When O-site F in HfZrO4 in Pc (on the O sublattice with 1 Hf and 2 Zr neighbours, average bond length 2.11 Å, total magnetization 0 μB for q = +1 and 1 μB for q = 0, in a metastable structure at q = +1) is calculated with HSE (remark: from an extrapolated curve; such values missed their lab check), the E(q = 0, Req of q = +1) − E(q = 0, Req of q = 0) is 0.81 eV and the dimensionless Huang–Rhys coupling constant S for the defect relaxing in charge state 0 from its charge +1 geometry is 18.

We ran HISS on Mg-site Zr in MgO (overall spin moment 1 μB when the defect charge is +1, 2 μB when it is 0) (remark: such values missed their lab check) and found that its E(q = +1, Req of q = 0) − E(q = +1, Req of q = +1) is 1.30 eV, its dimensionless Huang–Rhys coupling constant S for the defect relaxing in charge state +1 from its charge 0 geometry is 16, its effective mode energy in charge state +1, one-dimensional +1/0 configuration coordinate is 79 meV, its E(q = 0, Req of q = +1) − E(q = 0, Req of q = 0) is 1.31 eV, its dimensionless Huang–Rhys coupling constant S for the defect relaxing in charge state 0 from its charge +1 geometry is 16 and its effective mode energy in charge state 0, one-dimensional +1/0 configuration coordinate is 77 meV.

We ran HSE on Zn-site Fe in ZnO (overall spin moment 5 μB when the defect charge is +1, 4 μB when it is 0) (remark: from an extrapolated curve; such values missed their lab check) and found that its E(q = 0, Req of q = +1) − E(q = 0, Req of q = 0) is 0.90 eV and its dimensionless Huang–Rhys coupling constant S for the defect relaxing in charge state 0 from its charge +1 geometry is 16.

When Sr on La's site in rhombohedral LaAlO3 in R-3c (net spin 2 μB at charge +1 and 1 μB at charge 0) is calculated with HISS (remark: from an extrapolated curve; such values missed their lab check), the E(q = +1, Req of q = 0) − E(q = +1, Req of q = +1) is 1.13 eV and the dimensionless Huang–Rhys coupling constant S for the defect relaxing in charge state +1 from its charge 0 geometry is 33.